Simulation summary

At the r2SCAN+rVV10 level, (3-aminopropyl)triethoxysilane adsorbed on amorphous SiO2 with 2.1 OSiMe3 and 2.1 OH per nm² (coverage 0.69 per nm², intact) (remark: distant slab atoms move, so it may depend on the cell's size; one small patch, and a learned potential made the glass; the surface is metastable, as it has a lower form) shows a closest H···N hydrogen-bonding contact, surface O-H as donor of 1.56 Å.